Calculated properties

Compound	Space group	Method	Result
C49 TiSi2	-	r²SCAN	lowest optical phonon frequency ω_opt(Γ) 199 cm-1; maximum phonon frequency ω_max at the Gamma point (no NAC) 474 cm-1
lithium strontium phosphide (LiSrP)	P6_3/mmc	r2SCAN+rVV10	lowest optical phonon frequency ω_opt(Γ) 95 cm-1; max. Gamma-point phonon frequency (incl. LO/TO splitting) 452 cm-1; mean wavenumber of the polar vibrational modes 149 cm-1